TiRu [Pm-3m], same cell size and shape as ZrRu / PBE / bulk modulus B_0: 88 GPa
Ta2WC3 [Immm] / RPBE (remark: doubtful: it includes the strain energy of another functional's geometry) / ΔH_f: -0.3 eV per atom
GaPO4 [I-4] / MACE-MPA-0 (machine-learned potential) / ΔH_f: -2.3 eV per atom; vs experiment: GaPO4 (trigonal, P3121): formation enthalpy -1413 kJ/mol
WMo [Cmmm], -1% (010) biaxial strain / EAM (force field) (remark: without LO-TO splitting) / top zone-centre optical mode: 277 cm^-1